DFT results

PBE0@PBE predicts that SnSiO4 [I-4] has a calculated band gap of 5.69 eV.

PBEsol predicts that Ag₅CuSn₂ [Pmm2, No. 25] (-3% biaxial strain in the (001) plane) (remark: doubtful) has an energy relative to the unstrained cell of 11.97 meV/atom.